DFT results

gaseous MoO3⁻, doublet, anion of: molybdenum trioxide
functional: ωB97X-D3(BJ)
E_ZPE: 0.226 eV

gaseous Mo(NMe2), name: (dimethylamido)molybdenum
functional: ωB97X-D3(BJ)
E_ZPE: 2.198 eV

gaseous WO(OH)2⁻, doublet, anion of: dihydroxooxotungsten
functional: ωB97X-D3(BJ)
E_ZPE: 0.761 eV
lowest vibrational frequency in the harmonic approximation: 157 cm-1
highest harmonic frequency ω_max: 3785 cm-1

gaseous CuCl(OH)⁺, triplet, cation of: chloro(hydroxo)copper
functional: ωB97X-D3(BJ)
remark: a ground state's spin is unsure
E_ZPE: 0.321 eV

gaseous ZrO⁻, doublet, anion of: zirconium monoxide
functional: ωB97X-D3(BJ)
E_ZPE: 0.057 eV
harmonic vibrational frequency: 922 cm-1

gaseous Rh(CO)(PMe3)⁺, singlet, cation of: carbonyl(trimethylphosphine)rhodium
functional: ωB97X-D3(BJ)
E_ZPE: 3.377 eV

gaseous SeS2⁺, doublet, rearranged, cation of: selenium disulfide
functional: ωB97X-D3(BJ)
E_ZPE: 0.087 eV

gaseous SiF2(OEt)⁺, singlet, cation of: ethoxodifluorosilicon
functional: ωB97X-D3(BJ)
E_ZPE: 2.134 eV

gaseous CoOI2⁺, quintet, rearranged, cation of: diiodooxocobalt
functional: ωB97X-D3(BJ)
E_ZPE: 0.116 eV

gaseous TaCl4(NEt2), name: tetrachloro(diethylamido)tantalum
functional: ωB97X-D3(BJ)
E_ZPE: 3.968 eV

gaseous FeI(CO), name: carbonyliodoiron
functional: ωB97X-D3(BJ)
E_ZPE: 0.224 eV
lowest vibrational frequency in the harmonic approximation: 26 cm-1
highest harmonic frequency ω_max: 2141 cm-1

gaseous Zn(EtCp)⁺, singlet, cation of: (ethylcyclopentadienyl)zinc
functional: ωB97X-D3(BJ)
E_ZPE: 3.838 eV

gaseous GaFBr⁺, singlet, cation of: bromofluorogallium
functional: ωB97X-D3(BJ)
E_ZPE: 0.091 eV

gaseous SeH(CF3)⁺, doublet, cation of: hydrido(trifluoromethyl)selenium
functional: ωB97X-D3(BJ)
E_ZPE: 0.594 eV
lowest vibrational frequency in the harmonic approximation: 145 cm-1
highest harmonic frequency ω_max: 2430 cm-1

gaseous Ga(hfac), name: (hexafluoroacetylacetonato)gallium
functional: ωB97X-D3(BJ)
E_ZPE: 1.827 eV

gaseous PHMe⁺, singlet, cation of: hydrido(methyl)phosphorus
functional: ωB97X-D3(BJ)
E_ZPE: 1.177 eV
lowest vibrational frequency in the harmonic approximation: 320 cm-1
highest harmonic frequency ω_max: 3212 cm-1